First-principles data

With optB88-vdW//rev-vdW-DF2, we obtain for *SiH2 → *SiH + *H over Cu(111) (remark: not checked against measurements) an energy of reaction with all species adsorbed separately of -0.01 eV.
With HSE06-D3(BJ)//r²SCAN+rVV10 with a CCSD(T) cluster correction, we obtain for the etch step (*O)3Si(CF3) + HF(g) + H2O(g) → (*O)2SiF(CF3) + *OH + H2O(g) (HF breaking the Si-O back bond, with H2O as the proton's relay) on α-cristobalite SiO2(101) with 4.9 single silanols per nm² (1.63 nm² cell) (remark: r2SCAN+rVV10 missed its lab check on barriers; a lower path may exist; the product is barely a minimum; the saddle may be that of another motion) a ΔE‡_rev (adsorbed products → TS) of 0.01 eV.
Calculations on the gas-phase reaction SiCl3OCH3 → SiCl3O + CH3 with PBE0-D3(BJ) (remark: not checked against measurements) yield a heat of reaction, ΔH, at 298 K of 400.4 kJ/mol and a Δ_rS(298 K, 1 bar) of 162 J/(mol K).
Calculations on Ag_4 on clean GaAs(110) (lowest form found, unreacted with the surface) with r²SCAN+rVV10 (remark: this method missed its lab check; the program warned about an electronic state; the flat form isn't level) yield a detachment energy of one atom to an isolated adatom of 0.81 eV.
With r²SCAN, we obtain for Hf2InC MAX phase in P63/mmc (r2SCAN structure) a v_F (Fermi-surface average) of 7.33 ×10⁵ m/s.
With r²SCAN with HSE06 band edges, we obtain for a Ga substitutional on Zr (Ga_{Zr}) in HfZrO4 in P-1, triclinic (an ordered alloy) (remark: a charge may not be stable; the carriers may be the host's own; this method missed its lab check) a lowest thermodynamically stable charge state of -3 e.
With r²SCAN-D4/SMD//B3LYP-D4 with 12 explicit outer waters, we obtain for the reaction of [SnCl2(OH)4]²⁻ with Cl⁻ and H⁺ in water to give [SnCl3(OH)3]²⁻ and H2O (remark: not checked against measurements, and ωB97M-V/SMD's mean absolute error on binding constants is 1.8 log units) a decimal logarithm of the equilibrium constant K at 25 °C of 1.9.
Calculations on an O atom (in O2; bonded to O, and to N of the surface) of reacted O3 (split into O (on Si) and O2 (on N and Si)) on bare β-Si3N4 (0001) surface (coverage 0.67 per nm²) with r²SCAN+rVV10 (remark: the surface is metastable, as it has a lower form; other products may be lower) yield an O–O bond length of 1.57 Å, an O–N bond length to the surface of 1.39 Å and a vertical offset Δz from the highest non-H atom of the pre-adsorption surface of 0.8 Å.